{"formula": "tetragonal dititanium nitride (Ti2N)", "sg": "P4_2/mnm", "case": "substitutional Nb impurity at the Ti site (Nb_{Ti})", "xc": "r2SCAN meta-GGA", "local magnetic moment on Nb [μB]": 0, "trace of the relaxation volume tensor [Å³]": 2.2, "nearest Nb–N separation [Å]": 2.11}
{"formula": "hexagonal pentatitanium trisilicide (Ti5Si3)", "sg": "P6_3/mcm", "case": "vacancy-assisted Nb migration, Ti-site substitutional–vacancy pair, vacancy also on the Ti site", "xc": "r2SCAN meta-GGA", "Nb magnetic moment at the saddle point [μB]": 0, "relaxation volume at the saddle point [Å³]": 5.5, "d_min(Nb-Ti) at the TS [Å]": 2.57, "d_min(Nb-Si) at the TS [Å]": 2.63}